Calculated properties

Calculations on an extra Li atom in amorphous Ta50C25N25 (relaxed from the largest voids, mean over sites) with PBEsol on r2SCAN geometries (remark: the same calculation in r2SCAN missed its lab check; a learned potential made the glass; other atoms move most in some hops; the glass settled further at some sites; single hops understate the barrier to diffusion) yield a barrier of the easiest single hop of 1.72 eV and a solution energy at the easiest hop's saddle (against bulk Li) of 1.03 eV.
Calculations on an O atom (neighbours In at 2.16 Å (which has 6 O), Zn at 2.21 Å (5 O), In at 2.24 Å (4 O), In at 2.25 Å (6 O); 3.24 Å from the defect) at an O vacancy holding one H (charge 0; as H on metal; the missing O was bonded to 1 In, 1 Ga and 1 Zn; nearest metals Ga at 1.7 Å, Zn at 2.2 Å, In at 2.6 Å, Zn at 3.1 Å and Zn at 3.5 Å) in low-density amorphous InGaZnO4 (5.53 g/cm³) with HSE06 on r2SCAN geometries (remark: not checked against measurements; a learned potential made the glass; this form is never the stable one in HSE06) yield an isotropic ¹⁷O hyperfine coupling of -51.2 MHz, a principal ¹⁷O hyperfine value (smallest in size) of -38.7 MHz, a principal ¹⁷O hyperfine value (middle in size) of -38.8 MHz and a principal ¹⁷O hyperfine value (largest in size) of -76.0 MHz.
Calculations on the [001]-oriented step edge on the (110) face of metallic rhodium (Rh) (Fm-3m, No. 225) (unreconstructed, one layer high, from the vicinal (650) surface with terraces 14.7 Å wide) with DFT-PBEsol yield a lowering of the step energy by relaxation (per period) of 18 meV, a number of missing neighbours per period (within 3.20 Å, beyond the terraces') of 1, a step period of 3.77 Å and a step height of 1.33 Å.
With DFT-HSE06, we obtain for a Si dangling bond (backed by three Si, a centre of the Pb family) near the interface of SiO2 on Si0.75Ge0.25(110) strained to Si (0.9 Å into the Si0.75Ge0.25 from interface 1, total charge 0, reaction: Si• + H2S → Si-SH + H) (remark: one path at one site in one model; the bonds that change differ from those named; the released atom ends up bonded, not free; the products have a lower arrangement; not checked against measurements) a reverse barrier of 0.49 eV.
Calculations on Zn at the coincidence interface between Ru(0001) and bilayer graphene (one solute atom per 0.82 nm², matched at 13:16 surface cells, rotated by 13.9°, graphene strained by -1% and -1%) with rev-vdW-DF2 (remark: the same calculation in r2SCAN missed its lab check; an idealized interface, with no sites tried inside the graphene) yield a Rice-Wang change in the work of separation per solute atom (negative if embrittling) (solute on the Ru fracture surface) of -0.17 eV.
With r2SCAN+rVV10, we obtain for the band of the C-C stretch of CH3 bonded to C (mixed with the N-C stretch of CH2 bonded to C and N; the 3rd highest in wavenumber of 3 such; 2 modes per cell) at the reacting site after the step Si-H* + Hf(NEtMe)4 → Si-Hf(NEtMe)3* + HNEtMe on Si(100)-(2×1)-H phase with all dimers doubly occupied as H–Si–Si–H (1.2 nm² cell) (remark: not checked against measurements; the product may have lower forms) an infrared intensity (per cell, field normal to the surface) of 4.8 km/mol.
Calculations on the oxygen–fluorine complex (O_i–F_i) in zinc-blende Si0.5Ge0.5 (F-43m, No. 216) (an ordered alloy, charge +1, Cs symmetry, local vibrational mode: the 3rd highest of 5, mainly a stretch of Ge-O) with HSE06 at r2SCAN's lattice yield a harmonic wavenumber (64-site cell, one k-point) of 582 cm-1.
With RPBE, we obtain for diffusion of the Cu vacancy along the coincidence interface of Al-terminated θ-CuAl2(001) with Ti(0001) (matched at 3:15 surface cells, rotated by 15°, Ti strained by 0.1% and -3.6%) (remark: the same calculation in r2SCAN missed its lab check; an idealized interface; metastable, as the host can rebuild around the defect; not relaxed in its magnetic state; the interface was relaxed in a higher electronic state) a segregation energy from the same defect in bulk CuAl2 (negative if bound) of -0.31 eV.
Calculations on a Ga atom (bonded to 4 O; to 5 O without the defect; 1.99 Å from the defect) at an O vacancy (charge +2; the missing O was bonded to 2 In and 1 Ga; nearest metals Ga at 2.0 Å, In at 2.4 Å, In at 2.4 Å, Zn at 3.1 Å and Ga at 3.3 Å) in amorphous In-Ga-Zn oxide (In:Ga:Zn = 2:1:2) with LAK on r2SCAN geometries (remark: such values missed their lab check; a learned potential made the glass) yield a quadrupole coupling C_Q of ⁷¹Ga of 6.6 MHz.
With RPBE//r2SCAN+rVV10, we obtain for the reaction Mg(CF3COO)* + F* + CF3COOH(g) → Mg(CF3COO)2* + HF(g) at a top Mg atom (originally bonded to 5 F) on MgF2(110) (1.58 nm² cell) (remark: not checked against measurements; a state may be metastable) a reaction energy of the ligand's uptake of 0.59 eV.
Calculations on Hf on Si's site in RhSi (Pnma) (rich limits set by the pure elements or spontaneous vacancies, ignoring other compounds) with DFT-r2SCAN (remark: not checked against measurements) yield a solution energy (Rh-rich, Hf from bulk Hf) of -0.43 eV and a solution energy (Si-rich, Hf from bulk Hf) of 1.26 eV.
With DFT-r2SCAN, we obtain for Si dangling bond back-bonded to two N and one O near the Si2N2O/Si(001) interface (3.4 Å into the amorphous Si2N2O from interface 2, total charge 0, reaction: Si• + HF → Si-F + H) (remark: one path at one site in one model; the released atom ends up bonded, not free; an end point may not be fully relaxed; the reactants have a lower arrangement; not checked against measurements) an energy of the initial state relative to the neutral dangling bond alone and HF in the gas of 0.14 eV.
With r2SCAN+rVV10, we obtain for Re on Ge's site in cristobalite-like GeSe2 (I-42d) (remark: this charge state isn't settled) a Bader charge of the Re atom (defect charge +2) of 0.98 e, a Bader charge of the Re atom (defect charge +1) of 0.92 e, a Bader charge of the Re atom (defect charge 0) of 0.87 e, a Bader charge of the Re atom (defect charge -2) of 0.87 e and a Bader charge of the Re atom (defect charge -3) of 0.81 e.
With r2SCAN+rVV10, we obtain for rs-AlN with 4.17 cation% Be and 4.17 cation% Sn (stress-free, one quasi-random Al44Be2Sn2N48 cell) an effective coordination number of N of 5.8 and a mean bond length of N of 2.017 Å.
With G0W0@ωB97X-D3(BJ)//ωB97X-D3(BJ), we obtain for gaseous Ta(NMe2)2 (name: bis(dimethylamido)tantalum) (remark: not checked against measurements) a binding energy of occupied level 7 (counted from the highest, with levels of like energy grouped) of 11.7 eV, a binding energy of occupied level 8 (counted from the highest, with levels of like energy grouped) of 13.3 eV, a binding energy of occupied level 9 (counted from the highest, with levels of like energy grouped) of 14.0 eV, a binding energy of occupied level 10 (counted from the highest, with levels of like energy grouped) of 15.3 eV, a binding energy of occupied level 11 (counted from the highest, with levels of like energy grouped) of 15.6 eV and a binding energy of occupied level 12 (counted from the highest, with levels of like energy grouped) of 15.6 eV.
Calculations on the gas-phase dissociation CoCp(NMe3) → Co(NMe3) + Cp with ωB97M-V//ωB97X-D3(BJ) (remark: not checked against measurements) yield a bond dissociation energy at 0 K of 3.49 eV.
With PBE0-D3(BJ)//ωB97X-D3(BJ), we obtain for the gas-phase addition WOCl4 + HBr → W(OH)BrCl4 (remark: not checked against measurements) a reaction enthalpy at 298 K of 22.7 kJ/mol.
With DFT-r2SCAN, we obtain for a nitrogen-on-oxygen substitution (N_O) in lead zirconium oxide (PbZrO3) (Pbam, No. 55) (on the 4f site with 2 Zr neighbours at a mean 2.05 Å) (remark: this charge state isn't settled) a local moment on the N atom (charge +2, in its PAW sphere) of 0.41 μB.
Calculations on an O atom (neighbours Ga at 1.93 Å (which has 4 O), Ga at 1.95 Å (5 O), Ga at 1.95 Å (3 O), Zn at 2.37 Å (6 O); 2.67 Å from the defect) at an O vacancy (charge 0; the missing O was bonded to 3 Ga; nearest metals Ga at 1.5 Å, Ga at 1.6 Å, Ga at 2.8 Å, Ga at 3.1 Å and Ga at 3.7 Å) in a-GaZnO (Ga:Zn = 5:1) with LAK on r2SCAN geometries (remark: such values missed their lab check; a learned potential made the glass) yield a quadrupole coupling C_Q of ¹⁷O of 2.36 MHz and a field-gradient asymmetry η of 0.50.
Calculations on HF etching of the Si–O bond of Si(CH3)2–O in the cyclic cluster Si(CH3)2O(SiH2O)3 modelling a low-k organosilicate, in aqueous solution (3 further explicit waters, etchant at 1 mol/L, associative path) with r2SCAN-D4/SMD//B3LYP-D4 (remark: this method missed its lab check) yield a Gibbs energy barrier at 25 °C (largest rise from the reactants or any minimum reached first) of 92.2 kJ/mol and a log10 of the Eyring rate per bond in s⁻¹ (25 °C, 1 mol/L of etchant) of -3.4.
Calculations on the reaction Ti(N(CH3)2)2Cl2* + SiH3* → Ti(N(CH3)2)2Cl* + SiH3Cl* on Si/Ti-terminated C54-TiSi2(131) (axes a < b < c) with harmonic transition-state theory on optB88-vdW//rev-vdW-DF2 (remark: the same calculation in rev-vdW-DF2 missed its lab check on barriers) yield a log10 of the forward rate constant in s⁻¹ (200 °C, per site at unit coverages) of 2.1, a log10 of the forward rate constant in s⁻¹ (300 °C, per site at unit coverages) of 4.3, a log10 of the forward rate constant in s⁻¹ (400 °C, per site at unit coverages) of 5.9 and a log10 of the backward rate constant in s⁻¹ (300 °C, per site at unit coverages) of 4.0.
With harmonic transition-state theory on optB88-vdW//rev-vdW-DF2, we obtain for the reaction MoO2Br2* → MoOBr2* + O* on Si-terminated Mo3Si(110) precovered with 14.8 H per nm² (1.35 nm² cell) (remark: the same calculation in rev-vdW-DF2 missed its lab check on clean surfaces' barriers; the layer rearranges into a higher form than its reference, and a lower one may exist; the barrier may be too high, as the path starts above the reactants' lowest state; may be too fast, as any rise to the separated fragments isn't counted) a log10 of the forward rate constant in s⁻¹ (200 °C) of -0.4, a log10 of the forward rate constant in s⁻¹ (300 °C) of 2.0 and a log10 of the forward rate constant in s⁻¹ (400 °C) of 3.7.
With DD-PBE0 on HSE06 geometries, we obtain for the hydrogen–phosphorus complex (H_i–P_Si) in 3C-carborundum (F-43m, No. 216) (3C polytype, charge +1, spin 1/2, about C3v symmetry, nucleus: C with 4 Si at 1.86 to 1.89 Å, 4.37 Å from the atom with the most spin, mean of 3 alike) (remark: this charge is never the stable one) an isotropic ¹³C hyperfine coupling a of 23.1 MHz, an axial ¹³C hyperfine coupling b (A∥ = a + 2b) of 1.63 MHz and a net spin on the atom (in its Voronoi cell) of 0.018 electrons.
With r2SCAN on r2SCAN+rVV10 geometries, we obtain for a surface Hf atom (bonded to 5 O, and to O of the adsorbate; 1.3 Å below the adsorbate-free surface's top heavy atom) beside intact adsorbed Mo(CO)6 on clean monoclinic HfO2(001) slab (coverage 0.95 per nm²) (remark: the surface is metastable, as it has a lower form; a bond of the surface opens) a Bader charge of Hf (ground state) of 2.62 e and a Bader charge of Hf (with the core hole, counting its charge) of 2.76 e.
With RPBE//rev-vdW-DF2, we obtain for MoO2Cl2* + SiI3* → MoO2Cl* + SiClI3* on Mo5Si3(110) (Si termination) (remark: close to its periodic image, so may depend on the cell's size; the barrier may be far too high, as the top wasn't joined to the reactant; no saddle, as the path falls straight to the products) an energy of the proposed path's top above the separately adsorbed reactants of 0.08 eV.
With B3LYP-D4/C-PCM, we obtain for the second intermediate in the aqueous cleavage of the Si-Si bond of Si(SiH3)F2-SiH3 (a cluster model of silicon) by water (6 further explicit waters, in pure water, associative path; at this point: with the bond broken and a new group on the center) a Si-Si distance (bond to the leaving group) of 4.248 Å, a Si-O distance (new bond) of 1.617 Å and an angle between the new bond and the bond to the leaving group of 85 degrees.
Calculations on the zinc–calcium complex (Zn_Al–Ca_Al) in sapphire (aluminium oxide) (charge -1, spin 1/2, about C1 symmetry, nucleus: Ca with 6 O at 2.08 to 2.34 Å, part of the defect, 4.11 Å from the atom with the most spin) with PBEsol on HSE06 geometries yield a quadrupole coupling eQVzz/h of ⁴³Ca of -4.61 MHz and a net spin on the atom (in its Voronoi cell) of 0.015 electrons.
With r2SCAN+rVV10 with HSE06 band edges + a hydrogenic model with r2SCAN's band mass, we obtain for Se on As's site in Al4Sb3As (P-43m) (an ordered alloy, in the growth that favours it most, with chemical potentials relative to the elements of -1.65 eV for Se and -1.22 eV for As) (remark: not checked against measurements) a formation energy with Fermi level at valence band top (charge 0) of 0.99 eV.
With ωB97M-V/C-PCM//B3LYP-D4, we obtain for the aqueous cleavage of the Si-O bond of Si(CH3)(OH)2-OSiH3 (a cluster model of a low-k organosilicate) by H2O2 (keeping its O-O bond) (3 further explicit waters, etchant at 1 mol/L, an alternative to the lowest path found, associative path) (remark: this method missed its lab check) a Gibbs energy barrier at 25 °C (largest rise from the reactants or any minimum reached first) of 108.9 kJ/mol.
Calculations on rock salt ZnO with S on 8.33% of the anion sites (stress-free, Zn48O44S4 cell) with r2SCAN+rVV10 (remark: the same calculation in HSE06 missed its lab check) yield a theoretical band gap (counting any defect levels) of 1.3 eV.
Calculations on the gas-phase reaction V(NtBu)Br3 → V(NtBu)Br2 + Br with a collision-limit estimate on ωB97M-V//PBE0-D3(BJ) (remark: not checked against measurements; unsure, as CCSD(T) disagrees) yield a log10 of an upper bound on the high-pressure rate constant in s⁻¹ (400 °C) of -0.8.
With r2SCAN+rVV10//rev-vdW-DF2, we obtain for the reaction 3 HfSi(s) + Si3H8(g) → 3 HfSi2(s) + 4 H2(g) (remark: not checked against measurements) an electronic reaction energy of -0.73 eV, a reaction free energy with each gas at 1 bar (200 °C) of -2.21 eV, a reaction free energy with each gas at 1 bar (300 °C) of -2.48 eV and a reaction free energy with each gas at 1 bar (400 °C) of -2.76 eV.